Computed values

TaRu3Co2Al4 in Amm2 by PET-OMat-S (machine-learned potential) -> isotropic shear modulus μ (Hill approximation) 110.9 GPa, VRH Young's modulus 279.8 GPa, Poisson's ratio (Hill) 0.262, polycrystalline longitudinal sound velocity 6.260 km/s, S-wave velocity of the polycrystalline material 3.555 km/s, Debye temperature derived from elastic moduli 495.0 K
MnFe6Pt3Ni4 in P4mm, Co-on-Fe substitution (site 4 of 6), 16.7% Co by HSE06 (remark: doubtful: it relaxed to a cell whose proportions differ from the given one's by over 8%) -> density of states within about 0.4 eV of the Fermi energy 0.292 states/eV per atom, spin polarisation in the vicinity of the Fermi level -28.38 %, net spin magnetization integrated over the cell 27.72 μ_B, maximum local spin moment 4.220 μ_B
TiPtAl5 in P4/mmm, Ge-on-Al substitution (12-fold site), 1 in 20 by r²SCAN+SOC -> density of states within about 0.4 eV of the Fermi energy 0.453 states/eV per atom
CdZn2SeTe2 in I-4m2 by PBEsol+D3 -> cell volume per atom 27.9 Å^3/atom
CaRh2Al2 in P4/mbm by PET-MAD-S 1.6 (machine-learned potential) -> elastic tensor component C44 32.22 GPa, Poisson's ratio (Hill) 0.323, polycrystalline longitudinal sound velocity 5.577 km/s, S-wave velocity of the polycrystalline material 2.849 km/s, Debye temperature derived from elastic moduli 376.4 K
BaGaBO3F2 in P6_3/m, Cd-on-Ga substitution, 1 in 6 by r²SCAN -> substitution energy E_sub 4.70 eV
Sc5Ru4Au in P4/mmm, (110) surface plane, 6.8 Å film by r²SCAN -> mean nearest-neighbor separation 2.709 Å, distance between the top and bottom atomic planes of the slab 4.681 Å, shortest interatomic distance 2.624 Å
CoPt2Al4 in R-3m, (0001) surface plane, 13.5 Å film by PBEsol (remark: doubtful) -> vacuum work function 4.28 eV
Sc7Sn2Te2 in Imm2 by PET-OMat-S (machine-learned potential) -> cell volume per atom 24.3 Å^3/atom
NaRhS2 in R-3m by HSE06 -> calculated largest gap near E_F 2.082 eV, calculated HOMO-LUMO gap 2.082 eV
Zn4SeTe2S in Cm by PET-OMat-S (machine-learned potential) -> cell volume per atom 25.6 Å^3/atom
NbSn3S8 in P3m1, Br-on-S substitution (site 3 of 8), 1 in 24 by HSE06+D3(BJ) -> density of states within about 0.4 eV of the Fermi energy 0.222 states/eV per atom
BaPdP in P-6m2, (11-20) surface plane, 4.2 Å film by r²SCAN+SOC (remark: doubtful) -> density of states within about 0.2 eV of the Fermi energy 0.883 states/eV per atom
C15 NbCo2 in Fd-3m, Li-on-Nb substitution, 1 in 8 by PBEsol -> substitution energy E_sub 1.07 eV
SnNi2S3 in P-3m1 by PBEsol -> cell volume per atom 16.4 Å^3/atom
PrRu4P12 in Im-3 by mBEEF -> density of states within about 0.4 eV of the Fermi energy 0.504 states/eV per atom, spin polarisation in the vicinity of the Fermi level 47.45 %, maximum local spin moment 2.134 μ_B